DFT results

r²SCAN+rVV10 predicts that the (100) surface of Sr2ThC6 (C2/c) has a surface energy per unit area of 0.75 J m⁻².
r²SCAN predicts that IrMnCa2Si2 (#115) has an enthalpy of formation of -0.67 eV per atom.